At the HSE06 on r²SCAN geometries level, an O atom (bonded to 4 In; 3.05 Å from the defect) at an O vacancy holding one H (charge -1; as H on metal; the missing O was bonded to 2 In, 1 Ga and 1 Zn; nearest metals Zn at 1.9 Å, Ga at 2.0 Å, In at 2.6 Å, In at 2.8 Å and Ga at 3.2 Å) in amorphous InGaZnO₄ with a low mass density of 5.53 g cm⁻³ (remark: such values missed their lab check; a learned potential made the glass; metals trap two of the electrons, and in HSE06 such forms are almost never as stable as charge +1) shows a C_Q(¹⁷O) of 1.91 MHz. According to transition-state theory on ωB97M(2)//PBE0-D3(BJ), the gas-phase reaction Li(OiPr) → Li(OH) + propene (remark: not checked against measurements) has a log10 of the first-order rate coefficient at the high-pressure limit, in s⁻¹, at 200 °C of -14.0, a log10 of the first-order rate coefficient at the high-pressure limit, in s⁻¹, at 300 °C of -9.2 and a log10 of the first-order rate coefficient at the high-pressure limit, in s⁻¹, at 400 °C of -5.8. According to r²SCAN+rVV10, the reaction [C5H9O2]* + Hf(NMe2)4 → NMe2* + [C5H9O2]Hf(NMe2)3* (Hf(NMe2)4 = tetrakis(dimethylamido)hafnium) at a full inhibitor layer of pivalic acid (bound by tBuCOOH + OH* → C5H9O2* + H2O; 3.3 per nm²) on amorphous HfO₂ with 6.7 OH/nm² (simulation cell cross-section 1.19 nm²) (remark: an unconfirmed saddle; one patch of a glass that a learned potential made) has an atoms-in-molecules (AIM) charge of the reacting O atom at the transition state of -1.31 e and an atoms-in-molecules (AIM) charge of the reacting N atom at the transition state of -1.24 e. At the LDA level, polar orthorhombic (Pca21) ZrO2 with Ce on 6.25% of the cation sites (clamped to the polar phase's (001) plane at +1% biaxial strain, in its own lowest orientation, one quasi-random Zr30Ce2O64 cell) (remark: not checked against measurements) shows a total energy relative to the ferroelectric orthorhombic (Pca2_1) film of -3.6 meV per formula unit. At the LAK on r²SCAN geometries level, β-Ga2O3 (C2/m) with Zr on 8.33% of the Ga sites (3.2×10²¹ cm⁻³) (periodic array of neutral dopants, site beside 6 O, at the undoped r2SCAN lattice, no spin-orbit coupling) (remark: not checked against measurements; one dopant per cell can't show mixed charge states) shows a free-electron density normalized to the dopant density (n/N_dop) of 1. At the HISS level, amorphous indium zinc oxide (2:1 In:Zn) with one O replaced by Cl (n-type limit (EF at the CBM), ½Cl₂ and ½O₂ reservoirs, O site with pre-defect bonds In–O 2.11, 2.14, 2.16 Å and Zn–O 2.39 Å) (remark: a learned potential made the glass; not checked against measurements; one site in one model) shows a formation energy of the defect in the +1 charge state of 1.58 eV. At the ωB97M-V/SMD//B3LYP-D4 with no outer waters level, the aqueous conversion of [Cu(OH)3(H2O)] (square planar, singlet) to [Cu(OH)3(H2O)2] (square pyramidal, singlet) (liquid water as the balancing species) (remark: not checked against measurements) shows a standard Gibbs energy difference (products − reactants) at 25 °C of 4.1 kJ/mol. At the PBE0-D3(BJ)/SMD//B3LYP-D4 level, the aqueous cleavage of the Si-O bond of Si(OH)3-OH by HF (1 further explicit water, etchant at 1 mol/L, associative path) (remark: this method missed its lab check) shows a Δ‡G at 25 °C (greatest increase from the reactants or any preceding local minimum) of 81.1 kJ/mol and a log10 k (Eyring, per bond, k in s⁻¹, 25 °C, 1 M etchant) of -1.4. At the B2GP-PLYP-D3(BJ)//ωB97X-D3(BJ) level, the gas-phase dissociative ionization e⁻ + SnMe3(O2CH) → SnMe2(O2CH) + CH3⁺ + 2 e⁻ (remark: not checked against measurements) shows a 0 K thermochemical threshold energy of 12.71 eV. According to RPBE ΔSCF on r²SCAN+rVV10 geometries, a Ru atom (bonded to 10 C) of intact adsorbed Ru(EtCp)2 on bare Ru(0001) surface (at a coverage of 0.99/nm²) (remark: not checked against measurements; at best metastable, as a reacted form is lower; a charge-transfer final state, so the main line may lie higher; less sure for a transition metal in a compound) has a core-level Ru 3d5/2 binding-energy shift (relative to Ru bonded to 10 C in gaseous Ru(EtCp)2, after adding the adsorbate-free surface's work function) of -0.17 eV. At the HSE06 level, polar o-Hf₀.₅Zr₀.₅O₂ with 18.8% of the cations replaced by Sb and 4.69% of the O sites left vacant as compensation (zero pressure, one Hf₁₃Zr₁₃Sb₆O₆₁ SQS) shows a mean static k value at fixed strain of 25.8, a static dielectric constant along the long a axis at fixed strain of 23.1, a static dielectric tensor component ε22 at constant strain of 26.6 and a static dielectric constant along the polar c axis at fixed strain of 27.6. According to PBEsol + Boltzmann transport with a constant mean free path, hexagonal LaCuSn (space group P6₃/mmc, No. 194) (structure optimized with r2SCAN) (remark: the same calculation in r2SCAN missed its lab check; the mean Hall coefficient's sign depends on the scattering that is assumed; so anisotropic that a polycrystal's value can lie far from the mean) has an ordinary Hall coefficient R0 at 295 K in a weak field parallel to a (negative for electron-like carriers) of -5.55 ×10⁻¹⁰ m³/C, a low-field ordinary Hall coeff. (295 K, B ∥ c, n-type negative) of -1.58 ×10⁻¹⁰ m³/C and an orientationally averaged weak-field ordinary Hall coefficient at 295 K of -4.23 ×10⁻¹⁰ m³/C. At the ωB97M-V//r²SCAN+rVV10 with a CCSD(T) cluster correction level, the reaction GeCl4(g) + H* → GeCl3* + HCl(g) (exchange with a surface group; the two bonds swap partners) at a surface Si atom on H-terminated Si(001)-(2×1) (periodic surface cell, 2.36 nm²) (remark: not checked against measurements) shows an adsorption energy before reaction (negative if bound) of -0.41 eV, an E_rxn (separated products vs. separated reactants) of -0.35 eV, a reaction energy from separated reactants to adsorbed products, before desorption of -0.49 eV and an E_des of the gaseous product of 0.14 eV. At the LC-ωPBE-D3(BJ)/SMD//B3LYP-D4 level, the conversion of CH₃C(O)OOH and SiH(OH)(GeH₃)₂ to CH₃COOH and SiH(OH)(GeH₃)(OGeH₃) in an aqueous medium (solutes in molecular (undissociated) form, 1 M in pure water, implicit solvation only) (remark: checked against only a few measurements) shows a free-energy change ΔG from reactants to products at 25 °C of -453.6 kJ/mol. At the ωB97X-D3(BJ) level, gaseous GeMe2F2⁻ (doublet, anion of: difluorodimethylgermane) (remark: the ion is at best metastable) shows a zero-point energy correction of 2.055 eV. At the optB88-vdW//r²SCAN+rVV10 level, the reaction Mo(CO)6 → Mo(CO)5* + CO* at a full inhibitor layer of octylphosphonic acid (bound by OctPO3H2 → PC8H18O3* + ½ H2; 5.4 per nm²) on pristine W(110) (simulation cell cross-section 1.48 nm²) (remark: not checked against measurements; from a constrained structure, not a true saddle; the inhibitors move aside, over an unknown barrier) shows an apparent barrier (transition state vs. separated reactants) of 8.90 eV, an activation barrier from the adsorbed state of 9.61 eV and a change in transition-state energy on inhibition, inhibited minus uninhibited, most favourable site on each surface of 13.40 eV. At the optB88-vdW//rev-vdW-DF2 level, IrCl₃(ad) + SiH₃(ad) → IrCl₂(ad) + SiH₃Cl(ad) on IrSi(011) (Si termination, b < a < c) (remark: this method puts whole depositions too far uphill; a bond is so stretched that an adsorbate may be little more than its pieces) shows a reaction energy at infinite separation of the adsorbed species of 0.59 eV. At the HSE06 level, ruthenium on the aluminum site (Ru_Al) in corundum (Al₂O₃) shows a FWHM at 300 K of the luminescence from hole capture by a centre of charge -1 of 0.76 eV. At the detailed balance with unit sticking on rev-vdW-DF2 level, CH₃CH₂CH₂CH₃* on Si-terminated t-WSi₂(112) (remark: this method missed its lab check on binding energies) shows a log10(k_des/s⁻¹) at 200 °C of 11.6, a log10(k_des/s⁻¹) at 300 °C of 12.2 and a log10(k_des/s⁻¹) at 400 °C of 12.6. According to TASK on r²SCAN geometries, Nb-doped In₂O₃ (Ia-3, 9.5×10²⁰ cm⁻³, 3.12% of In sites substituted) (periodically repeated neutral dopants, site with 6 O neighbors and point symmetry 2, r2SCAN lattice constants of the pristine host, no SOC) (remark: the same calculation in HSE06 missed its lab check; another form is close in energy, and other methods may prefer it; its carriers are neither clearly free nor bound) has a calculated ΔEg on doping (host-like band edges) of 0.028 eV. According to PW6B95-D3(BJ)//ωB97X-D3(BJ), the gas-phase protolysis Mo(CH2CHCH2)Cp(CO)2 + HCl → MoCpCl(CO)2 + CH3CHCH2 (remark: the same calculation in ωB97M-V missed its lab check on activation energies) has a ΔHTS (298 K, singlet, step 2 of 2, vs. separated reactants) of 86.7 kJ/mol. According to unimolecular rate theory on ωB97M-V//PBE0-D3(BJ), gaseous NbF5 (10 Pa diluted in 100 Pa N₂) (remark: this method missed its lab check on main-group rates; faster routes may be missing) has a log10 of the upper limit to the total single-step unimolecular decomposition rate in s⁻¹ at 100 °C of -54.0, a log10 of the upper limit to the total single-step unimolecular decomposition rate in s⁻¹ at 200 °C of -38.3, a log10 of the upper limit to the total single-step unimolecular decomposition rate in s⁻¹ at 300 °C of -28.5 and a log10 of the upper limit to the total single-step unimolecular decomposition rate in s⁻¹ at 400 °C of -21.6. At the CCSD(T)//ωB97X-D3(BJ) level, the gas-phase ion-pair formation e⁻ + AsH2(OMe) → AsH2⁻ + OCH3⁺ (rearranged) + e⁻ (remark: not checked against measurements) shows a 0 K thermochemical threshold energy of 8.79 eV. At the rev-vdW-DF2//r²SCAN+rVV10 level, the reaction H* + H* → H2(g) (recombinative desorption) at an atom of a step's edge and a top atom bonded to it (C-H and Si-H) on H-passivated 4H-SiC(0001) surface with bilayer steps (periodic surface cell, 2.62 nm²) (remark: r2SCAN+rVV10 missed its lab check on barriers) shows an E_act of 3.33 eV and an Ea,rev (from adsorbed products) of 0.57 eV.